Calculated properties

compound; symmetry; case; theory; remark; result
amorphous InGaZnO₄ capped with amorphous HfO₂; -; "O atom (bonded to 2 Ga at 1.84 to 1.88 Å and 1 In at 2.07 Å; 4.5 Å from the defect's centre; 4.3 Å into the amorphous InGaZnO4 from the other interface) at an O vacancy (charge +2; 6.5 Å into the amorphous InGaZnO4 from the interface) in a stack"; r2SCAN ΔSCF on HSE06 geometries; "atoms' shifts narrowly missed their lab check; one small model of the interface"; O 1s chemical shift from the average binding energy in the bulk-like region of the amorphous InGaZnO₄ in the absence of the defect 0.54 eV
an N vacancy with added H near the interface of SiO2 on GaN(1-100); -; 0.5 Å into the GaN from interface 1; HSE06; "one site in one model; one charge is only metastable; the passivant doesn't stay bonded at the defect; includes a wider rearrangement of the stack; this method missed its lab check"; trap energy ET − EV for the -1/-2 transition, with respect to the GaN valence band 3.62 eV
rhombohedral IGZO (ZnInGaO₄); R3m, No. 160; As dopant on an O site, ordered cell, site: O, coordination: 1 Ga + 3 Zn, charge: 0, unpaired electrons: 1, defect conc.: 1E+20 cm-3, directional avg.; PBEsol (partly with r2SCAN force constants) + T-matrix and Boltzmann transport; "the same calculation in r2SCAN missed its lab check; leaves out scattering by the defect's spin or reorientation; the real, disordered material conducts heat much less well"; "lattice thermal conductivity κL at 300 K in the mass-only approximation for defect scattering 21.2 W m⁻¹ K⁻¹; LTC at 300 K with the defect modelled solely by changes in interatomic force constants 13.9 W m⁻¹ K⁻¹"
CH₃CHI(ads) on Br-precovered Mo(110) with an Br areal density of 5.3 × 10^14 cm⁻²; -; in-plane cell area 1.12 nm²; r2SCAN+rVV10//rev-vdW-DF2; "the same calculation in rev-vdW-DF2 missed its lab check on clean surfaces; an adsorbed state may be short-lived"; formation energy E_f with respect to gaseous CH₄, HI and H₂ 3.28 eV
the aqueous cleavage of the Si-O bond of SiH(SiH3)2-OH (a cluster model of silicon) by OH⁻; -; 3 further explicit waters, etchant at 1 mol/L, associative path; ωB97M-V/SMD//B3LYP-D4; this method missed its lab check; "ΔG‡ at 25 °C (maximum rise in G from the reactants or any prior minimum) 48.4 kJ mol⁻¹; log10 of the reaction rate per bond in 1/s from the Eyring equation at 25 °C with 1 M etchant 4.3; log10 k_Eyring (second order, per bond, k in L mol⁻¹ s⁻¹, dilute limit, 25 °C) 6.7"
C at the (114)[1-10] Σ9 STGB of fcc Rh; -; interstitial site, solute coverage 0.82 atoms/nm²; r2SCAN + Landauer transport; "this method missed its lab check on pure metals' clean boundaries; may not be converged"; "excess specific resistance relative to the clean boundary 0.023 fΩ m²; Sharvin-corrected specific resistance 0.433 fΩ m²; average probability of electron reflection 50.7 %; Landauer G/A 1.171 ×10¹⁵ S/m²"
cubic AlSc; Pm-3m, No. 221; vacancy-mediated Mo diffusion, begun from Mo on an Sc site and an Sc vacancy, lowest pair configuration with Mo relocated to an Al site; optB86b-vdW on r2SCAN geometries; -; local magnetic moment on Mo in the transition state 0 μ_B
a-InGaZnO (In:Ga:Zn = 3:2:1); -; "O atom (bonded to 2 In and 2 Ga; to 1 In and 2 Ga without the defect; 3.98 Å from the defect) at an O vacancy (charge +2; the missing O was bonded to 1 In and 2 Ga; nearest metals In at 1.9 Å, Ga at 2.2 Å, Ga at 2.7 Å, Ga at 3.4 Å and Ga at 3.5 Å)"; HSE06 on r2SCAN geometries; "such values missed their lab check; a learned potential made the glass; includes a lasting rearrangement of the glass; the sign means little, as η is near 1"; NQCC C_Q for ¹⁷O -3.24 MHz
non-crystalline In-Ga oxide of metal composition In:Ga = 1:5; -; Ga atom (bonded to 5 O at 1.83 to 2.05 Å), no defects, quench #7; r2SCAN with semicore states; "such values missed their lab check; a learned potential made the glass"; nuclear quadrupole coupling constant C_Q of ⁷¹Ga 22.3 MHz
amorphous In-Ga-Zn oxide (In:Ga:Zn = 5:1:3); -; "O atom (bonded to 3 In and 1 Zn; 3.40 Å from the defect) at an O vacancy with one H 3.8 Å away (charge -1; as H on metal; the missing O was bonded to 1 Ga and 2 Zn; the metals nearest to the vacant site are In at 1.6 Å, In at 1.8 Å, Zn at 1.9 Å, Zn at 3.5 Å and In at 3.6 Å)"; LAK on r2SCAN geometries; "such values missed their lab check; a learned potential made the glass; it may ionize in a larger cell; metals trap two of the electrons, and in HSE06 such forms are almost never as stable as charge +1"; NQCC C_Q for ¹⁷O 1.71 MHz
aqueous [Hf(C9H6NO)(OH)(H2O)5]²⁺; -; "dodecahedral, singlet, ligand bound by 1 phenolic O and 1 ring N; ligand, in any protonation state: 8-hydroxyquinolinate"; B3LYP-D4/C-PCM with no outer waters; -; highest harmonic vibrational frequency 3834 1/cm
monoclinic arsenic(III) telluride; -; Pt interstitial defect; HSE06; "a lower state may be missing; spin-orbit coupling matters here, and is left out; less sure for a partly filled d or f shell; a charge may not be stable; this method missed its lab check"; "(3+/0) CTL above the VBM 0.23 eV; (3+/0) CTL below the CBM 0.51 eV"
isolated slab with 6 metal-atom layers built from bulk P42/nmc Hf₀.₅Zr₀.₅O₂ in the (001) orientation; -; Miller indices referred to a 3.6 × 3.6 × 5.2 Å cell, alternating Hf and Zr planes, 1 O each replaced by 2 Cl per surface per 26 Å² cell; LDA on r2SCAN+rVV10 geometries; "not checked against measurements; the bare film is only metastable; it may have no barrier to the lower form; only metastable"; surface reaction energy for HCl on the bare film, per O swapped for 2 Cl with H₂O eliminated (negative if downhill) -0.915 eV
reaction of the HF₂⁻ anion with Zr(OH)₃–OZr(OH)₃ (model compound for ZrO₂) that cleaves the Zr–O linkage in water; -; microsolvated by 3 extra waters, 1 mol/L etchant, metal binds the entering ligand first; ωB97M-V/SMD//B3LYP-D4; "this method missed its lab check; includes the metal's uptake of water; the metal may hold too few waters; forms with a further bridge, which can be much lower, were left out"; "reactant complex (RC) electronic energy relative to infinitely separated reactants -149.2 kJ mol⁻¹; ΔE_elec of TS1 (Zr-F formation) vs. separated reactants -132.7 kJ mol⁻¹; first-intermediate electronic energy (after the metal binds a new group other than water, before bond cleavage) referenced to the reactants at infinite separation -208.8 kJ mol⁻¹; E_elec of the Zr–F bond-forming transition state TS2 relative to the sum of the isolated reactant energies -172.0 kJ mol⁻¹; electronic energy of the third transition state relative to the separated reactants (Zr-O forms and Zr-O breaks) -187.6 kJ/mol"
cubic cobalt monosilicide (CoSi); P2₁3, No. 198; freestanding 0.62-nm-thick (110)-oriented thin film, 12 atomic layers, Si-terminated on both faces and cut 0.58 Å above the next Co/Si layer, ordered N adlayer of 3.7 atoms/nm² on the top face, 300 K, current along [1-10]; r2SCAN; "not checked against measurements; magnetic here, unlike the bulk, perhaps spuriously; functionals differ widely on its moments; the adsorbed layer is unstable against desorbing as molecules"; "ballistic conductance per unit width 1.25 G₀/nm; ballistic conductance per unit area 0.156 ×10¹⁵ S/m²; ballistic conductance per unit area normalised by its bulk value 2.36; σ/σ_bulk (same constant τ) 3.16; majority-spin fraction of the ballistic conductance 93 %; ballistic conductance ratio G/G_clean (same crystallographic direction) 0.964"
B-doped Si₃Ge (P-4m2, 0.521% of Si sites substituted, 1.9×10²⁰ cm⁻³); -; ordered alloy, periodic neutral dopants, site beside 4 Si, r2SCAN lattice of the undoped material, site symmetry -42m, SOC not included; LAK on r2SCAN geometries; "not checked against measurements; another form is close in energy, and other methods may prefer it"; "band velocity at EF normalised to the undoped value after correction for band folding by the dopant array 1; unfolded-band spectral weight at kF 95 %; B-derived fraction of the band at the Fermi level EF 0.9 %; fraction of the band on the replaced host atom prior to doping, at the Fermi surface 0.3 %"